Computed values

Calculations on hexagonal Cu9Mg2Dy (P63/mmc, #194) with r²SCAN yield an electric field gradient V_zz at Mg of 0.03 ×10²¹ V/m².
With r²SCAN, we obtain for orthorhombic GaTi3C (Pmmn, #59) an electric field gradient V_zz at Ga of 10.2 ×10²¹ V/m², a η_Q(Ga) of 0.24, a modulus of the gallium nuclear quadrupole coupling e²Qq/h of 42.0 MHz, a highest nuclear quadrupole resonance frequency of gallium of 21.2 MHz, an electric field gradient V_zz at C of -0.35 ×10²¹ V/m² and a η_Q(C) of 0.96.